Relaxed structures from a DFT study of a free-standing 1.17 nm thick (110) film of Nb (Im-3m); 5 atomic layers, with 6.4 O atoms/nm² adsorbed in an ordered layer on the top face

They can include metastable forms, forms that only their symmetry keeps from distorting, and reference structures, such as a clean host or a free molecule. Many lattices were held, and may come from another functional.

A film (10 Nb and 1 O atoms), relaxed in PBEsol:
11
Lattice="1.9167 2.7106 0 -3.8334 2.7106 0 0 0 24.4" pbc="T T F"
Nb -3.815 2.714 7.693
Nb -0.941 2.715 7.694
Nb -1.906 1.357 9.882
Nb -2.865 4.068 9.88
Nb -0.972 2.71 12.207
Nb 1.91 2.705 12.163
Nb 0.919 1.336 14.431
Nb -0.05 4.058 14.463
Nb -0.976 2.652 16.641
Nb 1.833 2.698 16.849
O 0.369 1.701 17.929

A film (10 Nb and 1 O atoms), relaxed in r2SCAN:
11
Lattice="1.9167 2.7107 0 -3.8334 2.7106 0 0 0 24.4" pbc="T T F"
Nb -3.725 2.67 7.624
Nb -0.856 2.675 7.635
Nb -1.814 1.319 9.871
Nb -2.774 4.03 9.868
Nb -0.864 2.68 12.198
Nb -3.729 2.673 12.258
Nb -1.814 1.319 14.534
Nb -2.758 4.02 14.564
Nb -3.776 2.706 16.781
Nb -0.831 2.656 17.015
O -1.287 0.946 18.102
